adsorbed PF on β-phase Mo2N(001) with a mixed Mo–N termination by rev-vdW-DF2 (remark: some starts fell apart, so it may be short-lived) → shortest P–Mo bond length between adsorbate and surface 2.48 Å, F-P bond length of the adsorbed species 1.64 Å
PH3 on the Mo/Si-terminated (110) surface of tetragonal MoSi2 by rev-vdW-DF2 → shortest P–Mo bond length between adsorbate and surface 2.46 Å, P-H bond length of the adsorbed species 1.43 Å